r²SCAN+rVV10 run on Cl5Cs3Mg in I4/mcm, tetragonal finished: formation energy = -2.33 eV/atom
r²SCAN run on Cu2Se3Si in Cc, monoclinic finished: mass density = 5.25 g/cm3, energy above the convex hull of competing phases = 19 meV atom⁻¹, cohesive energy E_c = 3.69 eV/atom; vs expt.: density = 5.237 g/cm³ (β, monoclinic, X-ray density)
r²SCAN run on Ca2MnO3 in P-3m1 finished: volume per atom = 12.7 Å³ per atom
r²SCAN+rVV10 run on Na2HgSn2F12 in R-3, (01-12) surface finished: surface energy per unit area = 0.39 J/m²